Computed values

GGA-PBEsol predicts that HgZn2S3 in R3m has an electron effective mass m* of 0.10 m_0.
r2SCAN meta-GGA gives CsMgCuSe2 in Cmme an electron effective mass m* of 0.40 m_0.
BEEF-vdW predicts that BaHfV2O8 in P-3m1 has an electron effective mass m* of 1.29 m_0.
rVV10 gives Ge3Ga3Sb3SeS2 in P31m (remark: doubtful: the gap is so narrow that the bands may be inverted) an electron effective mass m* of 0.19 m_0.
GGA-PBEsol predicts that lithium thioindate in P-4m2 has an electron effective mass m* of 0.22 m_0.
MS1 gives RbZnP in P-6m2 an electron effective mass m* of 0.16 m_0.
r2SCAN meta-GGA predicts that Al2Si2AsP in Cm (remark: doubtful) has an electron effective mass m* of 0.34 m_0.
r2SCAN meta-GGA predicts that ordered In0.625Al0.375P in Cm (remark: doubtful) has an electron effective mass m* of 0.14 m_0.
r2SCAN meta-GGA predicts that Be3CdS2Se2 in R3m has an electron effective mass m* of 0.39 m_0.
TASK predicts that Na2InSbBr6 in R3 (remark: doubtful) has an electron effective mass m* of 1.22 m_0.
r2SCAN meta-GGA predicts that GaAl2B2N5 in Imm2 has an electron effective mass m* of 0.49 m_0.
PBEsol+D3(BJ) predicts that In2GaAlSb2P2 in P1 has an electron effective mass m* of 0.05 m_0.
r2SCAN meta-GGA predicts that BaRaSe2 in Pmmm (3 + 3 superlattice) (remark: doubtful) has an electron effective mass m* of 0.43 m_0.
GGA-PBEsol gives SrCa2S3 in P-3m1 an electron effective mass m* of 0.40 m_0.
GGA-PBEsol predicts that gallium niobate in Pnc2 (remark: doubtful) has an electron effective mass m* of 1.48 m_0.
DFT-LDA gives Ag2PbGeS2Se2 in C2 an electron effective mass m* of 0.41 m_0.
GGA-PBEsol gives CsRb4AgO2Te in P4/mmm an electron effective mass m* of 0.53 m_0.
GGA-PBEsol gives Rb2NaRhF6 in Fm-3m (on the lattice of K2NaRhF6) an electron effective mass m* of 1.85 m_0.
HSE06 hybrid DFT predicts that Cu2ScAlS3Se in P1 (remark: doubtful) has an electron effective mass m* of 0.68 m_0.
GGA-PBEsol gives Ti2SnO6 in P-31m an electron effective mass m* of 0.77 m_0.
r2SCAN meta-GGA gives Li5InO4 in C2/m an electron effective mass m* of 0.56 m_0.
TPSS predicts that Ge4RuP4 in P1 (remark: doubtful) has an electron effective mass m* of 0.24 m_0.
r2SCAN meta-GGA gives PbGe2Cl6 in C2/m an electron effective mass m* of 0.53 m_0.
r2SCAN+D3(BJ)-ATM predicts that BaMgCu2V2O8 in P-3 (remark: doubtful) has an electron effective mass m* of 6.62 m_0.
r2SCAN+rVV10+SOC predicts that CsPb2F5 in I4/mmm has an electron effective mass m* of 0.66 m_0.
HSE06 hybrid DFT predicts that Y2Se2Te in P-3m1 has an electron effective mass m* of 0.39 m_0.
DFT-LDA predicts that In2Al3PAs4 in I-4m2 has an electron effective mass m* of 0.08 m_0.
r2SCAN+D3(BJ)-ATM predicts that LaSc3O6 in R3 (remark: doubtful) has an electron effective mass m* of 3.24 m_0.
WC predicts that AlPO2S2 in P1 has an electron effective mass m* of 0.89 m_0.
WC predicts that Rb2NaTiOF5 in I4mm (remark: doubtful) has an electron effective mass m* of 9.25 m_0.
DFT-LDA gives Ra2SO in Imm2 an electron effective mass m* of 0.24 m_0.
HLE16 predicts that Rb6H4IBr in C2/m (remark: doubtful) has an electron effective mass m* of 0.62 m_0.